Calculated properties

A neutral V-on-Al antisite in ZnVAlO4 (Imma) (28-atom cell) was studied in HSE12, where its net spin moment of the cell equals 10 μB and its largest spin moment on one atom equals 1.667 μB.